InGaZnO4 (amorphous, low density, 5.24 g/cm³), O atom (bonded to 1 In, 1 Ga and 1 Zn; 3.24 Å from the defect) at an O vacancy (charge 0; the missing O was bonded to 1 In, 1 Ga and 1 Zn; nearest metals Ga at 1.4 Å, Zn at 1.8 Å, In at 2.2 Å, Zn at 3.0 Å and In at 3.5 Å) by LAK on r2SCAN geometries (remark: such values missed their lab check; a learned potential made the glass) -> ¹⁷O QCC (C_Q) 4.69 MHz